DFT results

Task: estimate the r2SCAN result for CrCo2Ni (R-3m).
Answer: site moments (Co) 1.55 μB and site moments (Ni) 0.08 μB

Q: What does r2SCAN give for Y₃Fe₄B₄C₃ (No. 139)?
A: The formation energy is -0.4 eV per atom.

Task: estimate the r2SCAN result for Pt₂AuZn₆ (No. 12).
Answer: mean Bader basin volume (Pt) 19.9 Å³, mean Bader basin volume (Au) 18.5 Å³ and mean Bader basin volume (Zn) 11.9 Å³

Q: What does r²SCAN+rVV10 give for AgVP2S6 (P2/c)?
A: The hole mass (along b) is 2.1 m_e, the hole mass (at 35° from the normal to the bc plane) is 2.3 m_e and the hole mass (at 35° from c) is 4.2 m_e.

Task: estimate the r²SCAN+U shifted to the HSE06 gap result for FrCrF₄ (No. 189).
Answer: refractive index at 589 nm (across c) 1.56 and refractive index at 589 nm (along c) 1.55

Q: What does r2SCAN give for C11b MoGe₂?
A: The electrons per atom (filled shells, Mo 4d) is 5.5, the band centre from the Fermi level (filled shells, Mo 4d) is -2.64 eV, the electrons per atom (filled shells, Ge 4s) is 1.3, the band centre from the Fermi level (filled shells, Ge 4s) is -9.02 eV, the electrons per atom (filled shells, Ge 4p) is 2.6 and the band centre from the Fermi level (filled shells, Ge 4p) is -4.39 eV.

Task: estimate the r²SCAN+rVV10 result for Nb(PF₆)F₄ (No. 2).
Answer: field gradient Vzz (Nb) -12.7 ×10²¹ V/m², field gradient's asymmetry (Nb) 0.22, quadrupole coupling size (Nb) 98.5 MHz, highest NQR line (Nb) 16.4 MHz, field gradient Vzz (P) -3.22 ×10²¹ V/m² and field gradient's asymmetry (P) 0.56

Q: What does r2SCAN give for Sc3PdAu2In3 (P-62m)?
A: The states at the Fermi level is 0.37 per eV per atom.

Task: estimate the r2SCAN result for HfZr₂N₄ (No. 63).
Answer: elastic constant (C11) 580 GPa, elastic constant (C12) 107 GPa, elastic constant (C13) 111 GPa, elastic constant (C22) 476 GPa, elastic constant (C23) 168 GPa and elastic constant (C33) 346 GPa

Q: What does HSE06 give for FrPtIO₆ (No. 149)?
A: The calculated least direct gap is 3.82 eV, the calculated band gap with spin-orbit coupling is 3.58 eV and the calculated least direct gap with spin-orbit coupling is 3.59 eV.

Task: estimate the r²SCAN+rVV10 result for CaSn₄Te₅ (No. 139).
Answer: electron mass (in the ab plane) 0.13 m_e and electron mass (along c) 1.0 m_e

Task: estimate the r2SCAN result for V₅Ga (No. 65).
Answer: formation energy -0.2 eV per atom

Q: What does r²SCAN shifted to the HSE06 gap + SOC give for LaPoF (P63/mmc)?
A: The refractive index at long wavelengths is 2.93, the electronic permittivity is 8.59, the refractive index at 589 nm is 3.30, the birefringence at long wavelengths is 0.210, the birefringence at 589 nm is 0.283 and the onset of direct absorption at 1 per μm is 0.80 eV.

Q: What does r²SCAN+U give for Ba2CoTeO6 (Fm-3m)?
A: The quadrupole coupling size (O) is 7.92 MHz and the highest NQR line (O) is 2.37 MHz.

Task: estimate the r2SCAN result for Mn₂₂CoC₆ (No. 225).
Answer: site moments (Co) 1.17 μB

Task: estimate the r²SCAN+rVV10 result for NaTl₃Cl₆ (No. 14).
Answer: electron density of states mass 1.3 m_e, effective density of conduction states at 300 K 3.5e+19 per cm³, distance to the next conduction band 0.31 eV, hole mass 2.4 m_e, hole density of states mass 5.0 m_e and effective density of valence states at 300 K 2.8e+20 per cm³